formula  symmetry  case  functional  remark  result
3C-SiC  F-43m  substitutional Ti on the C site (Ti_C), spin-1/2 defect with net charge +1, off-site Ti in a vacancy-interstitial-type geometry, free-carrier scattering omitted  HSE06 (partly with r2SCAN force constants) + T-matrix and Boltzmann transport  the same calculation in r2SCAN missed its lab check on dopants that give free carriers; the defect's scattering is probably a little low; leaves out scattering by the defect's spin or reorientation; may not be converged in the phonon mesh; from a small supercell, whose images affect the defect strongly  lattice thermal conductivity κ_L (300 K, 1e17 defects/cm³) 538 W/mK; lattice thermal conductivity at 300 K for a defect concentration of 1 × 10¹⁸ cm⁻³ 510 W/mK; κ_lat(300 K) at a defect concentration of 1×10¹⁹ cm⁻³ 379 W/mK; phonon thermal conductivity at 300 K and a defect density of 1 × 10²⁰ cm⁻³ 191 W/mK
amorphous Al2O3 surface at a coverage of 7.2 OH per nm²  -  C atom (bonded to 3 H and N; one of 4 alike) of intact adsorbed W(NtBu)2(NMe2)2, coverage 0.45 × 10¹⁴ cm⁻²  r2SCAN ΔSCF on r2SCAN+rVV10 geometries  not checked against measurements; one small patch, and a learned potential made the glass; the surface is metastable, as it has a lower form; at best metastable, as a reacted form is lower  C 1s XPS binding-energy shift relative to the C with 3 H neighbours and one N neighbour in gas-phase W(NtBu)2(NMe2)2 -0.87 eV; initial-state part of the C 1s shift (relative to C bonded to 3 H and N in gaseous W(NtBu)2(NMe2)2) 0.06 eV; final-state (screening) part of the C 1s shift (relative to C bonded to 3 H and N in gaseous W(NtBu)2(NMe2)2) -0.93 eV
AlN(10-10) terminated by one F per surface Al atom and one H per surface N atom  -  recoil ejection of AlF from the surface, whole AlF group kicked along the outward surface normal, 3 Al–N bonds to the surface, group's Al atom 1.56 Å below the topmost atom, 0.93 nm² cell, 0 K  r2SCAN molecular dynamics  not checked against measurements  outward translational energy of desorbed AlF (estimated, 14.74 eV recoil) 0.50 eV; outward translational energy of desorbed AlF (estimated, 16.61 eV recoil) 3.27 eV
amorphous SiO2 with 4.1 OH per nm²  -  band of the C-C stretch of CH2 bonded to C and Si (mixed with the C-C stretch of CH3 bonded to C; rock of CH3 bonded to C; one mode per cell) at the reacting site before the step O-H* + O-Si(nPr)Cl2* → (O)2Si(nPr)Cl* + HCl (earlier: Si(nPr)Cl3 binds at O-H and loses Cl as HCl), 1.5 nm² cell  PBEsol  not checked against measurements; one small patch, and a learned potential made the glass  IR intensity per cell with the field normal to the surface 0.0 km/mol
an O vacancy with added H near the interface of Al2O3 on GaN(0001)  -  2.7 Å into the amorphous Al2O3 from interface 1, the Ga face, (0001), of GaN against Al2O3  HISS  one site in one model; one charge is only metastable; the same calculation in HSE06 missed its lab check  trap energy E_T − E_V for the +1/0 transition, with respect to the GaN valence band 4.85 eV
regular near-interface Si-Si bond in SiO2/Si(001) after F addition (model 2)  -  at a depth of 1.9 Å in the Si from interface 1  r2SCAN  one site in one model; the passivant doesn't stay bonded at the defect; the defect moves or rebonds away from this site; its rebonding leaves an atom further out short of a bond; not checked against measurements  E_bind w.r.t. interstitial F lying 7.2 Å into the Si (ε_F = E_CBM of Si, positive if exothermic) 1.31 eV
ligand-loss step (cyclo[C(CHCH3)CHCHCHCH])Ir(COD)(ad) → cyclo[C(CHCH3)CHCHCHCH](ad) + Ir(COD)(ad) on the (211) facet of Ir  -  cod: 1,5-cyclooctadiene  optB88-vdW//rev-vdW-DF2  this method puts whole depositions too far uphill; an adsorbate's ring lies on the surface, and has nearly left its metal  surface reaction energy ΔE, each adsorbate in its own cell -1.10 eV
aqueous cleavage of the Si-B bond of SiH2(OH)-BH3⁻ (a cluster model of boron-doped silicon) by OH⁻ with N(CH3)4⁺  -  direct mechanism with no adduct intermediate, 3 additional explicit waters, preformed etchant complex at 1 mol/L  PBE0-D3(BJ)/SMD//B3LYP-D4  this method missed its lab check  Gibbs free energy barrier at 25 °C (largest rise from the reactants or any preceding minimum) 134.0 kJ mol⁻¹; log10 k (Eyring, per bond, k in s⁻¹, 25 °C, 1 M preassociated etchant) -10.7
hexagonal Pd2Si  P-62m  Sn impurity, rich limits from the elemental reference phases or the onset of spontaneous vacancy formation, neglecting secondary compound phases  optB86b-vdW on r2SCAN geometries  not checked against measurements; a lower, disordered structure isn't counted; this route is in doubt  Q_int (equilibrium, Pd-rich, from the most stable site) 5.01 eV; Q_int (equilibrium, Si-rich, from the most stable site) 2.99 eV
W  Im-3m  Be migration by the vacancy mechanism, on W's site, paired with a vacancy of W  PBEsol on r2SCAN geometries  the same calculation in r2SCAN missed its lab check on differences between solutes  Q with thermal equilibrium vacancies 5.14 eV; E_a for diffusion at constant c_v 1.73 eV
amorphous Ga-Zn oxide (Ga:Zn = 1:5)  -  H atom (of a hydroxyl; nearest O at 0.977 and 1.91 Å; its O has Zn at 1.98 Å (which has 4 O), Zn at 2.07 Å (5 O), Zn at 2.40 Å (5 O)) at interstitial H (charge +1; as a hydroxyl; nearest metals Zn at 2.4 Å, Zn at 2.5 Å, Zn at 2.6 Å, Zn at 2.8 Å and Zn at 2.8 Å)  LAK on r2SCAN geometries  such values missed their lab check, which had only other elements; a learned potential made the glass  quadrupolar coupling C_Q(²H) 0.257 MHz; EFG tensor asymmetry 0.03
Si(100)-(2×1), with one H on each dimer atom  -  reaction Si-H* + VOCl3 → Si-VOCl2* + HCl (ligand exchange on a hydrogen-ended surface), 1.18 nm² cell  transition-state theory on rev-vdW-DF2//r2SCAN+rVV10  not checked against measurements  lg(r/s⁻¹) per free surface site, gas → TS, 1 Torr, 100 °C -12.0; lg(r/s⁻¹) per free surface site, gas → TS, 1 Torr, 200 °C -9.1; lg(r/s⁻¹) per free surface site, gas → TS, 1 Torr, 300 °C -7.3; lg(r/s⁻¹) per free surface site, gas → TS, 1 Torr, 400 °C -5.9; base-10 logarithm of the rate constant (s⁻¹) at 100 °C, with the adsorbed state as the initial state -4.7; base-10 logarithm of the rate constant (s⁻¹) at 200 °C, with the adsorbed state as the initial state -1.0
Si4O5N2/Si(001) stack  -  O atom (bonded to 2 Si at 1.62 to 1.63 Å with an angle of 151°; 2.3 Å from the defect's centre; 0.3 Å into the amorphous Si4O5N2 from the interface) at interstitial H (charge +1; 1.3 Å into the Si from the interface) in a stack  PBEsol ΔSCF on HSE06 geometries  atoms' shifts narrowly missed their lab check; one small model of the interface  O 1s XPS peak shift toward higher binding energy from the average position inside the amorphous Si4O5N2 before the defect is introduced -0.21 eV; O 1s core-level shift in the initial-state approximation, relative to the average for atoms inside the amorphous Si4O5N2 in the absence of the defect 0.65 eV; final-state contribution to the O 1s core-level shift relative to the mean line inside defect-free amorphous Si4O5N2 -0.86 eV
β-Si3N4(0001) with 6.0 NH2 and 6.0 NH per nm²  -  N atom (in C2H10N3Si; bonded to 2 H and N) of the adsorbed product of the step N-SiH(NMe2)2* + N2H4 → N-SiH(NMe2)(NHNH2)* + HNMe2 (earlier: SiH(NMe2)3 binds at N-H and loses NMe2 as HNMe2), coverage 0.67 per nm²  HSE06 ΔSCF on r2SCAN+rVV10 geometries  not checked against measurements; the product may have lower forms  N 1s XPS chemical shift referenced to the N atom bonded to N and 2 H in the free N2H4 molecule -2.17 eV
zircon-type HfSiO4  -  Al–Si defect pair (Al_Si–Si_Hf), charge -2, spin 1/2, about C1 symmetry, nucleus: O with 2 Si at 1.65 to 1.76 Å and 1 Hf at 2.35 Å, 1.76 Å from the atom with the most spin  PBEsol on HSE06 geometries  -  ¹⁷O Fermi contact term -85.7 MHz; uniaxial hyperfine constant b of the oxygen-17 nucleus (A∥ = a + 2b) -7.39 MHz; e²qQ/h for ¹⁷O -4.49 MHz; net spin within the atom's Voronoi cell 0.052 electrons
Si4O5N2 (amorphous)  -  reaction Si-N + HCl → Si-Cl + H-N of one molecule with one Si-N bond, one site chosen for a low TS energy: bond length 1.75 Å, Si under attack bound to 2 O and 2 N, departing N bound to 3 Si at 115° and 129° from the bond  transition-state theory on r2SCAN+rVV10  not checked against measurements; a learned potential made the glass; rough, as the saddle's unstable mode wasn't resolved; the attacked bond doesn't fully break; no tunnelling or back reaction  log10(A/s⁻¹) at 900 °C (ZPE term included in A) 11.7